PBEsol on HSE06 geometries gives substitutional Sn on the Zn site in ZnO (charge +1, spin 1/2, about C3v symmetry, nucleus: Zn with 4 O at 1.94 to 2.05 Å, 3.29 Å from the atom with the most spin, mean of 3 alike) (remark: probably depends on the cell's size; the isotropic part lacks core polarization) an isotropic hyperfine coupling constant of ⁶⁷Zn of 13.1 MHz and a ⁶⁷Zn anisotropic hyperfine constant b (A∥ = a + 2b) of 0.20 MHz.